cubic SnNiSb (F-43m, No. 216) by MACE-MPA-0 (machine-learned potential) → lowest q = 0 optical phonon frequency ν_opt (minus sign if imaginary) 118.5 cm-1